Computed values

With r2SCAN+D4, we obtain for Au1 Cl2 I1 (C2/m) a formation energy of -0.3 eV/atom.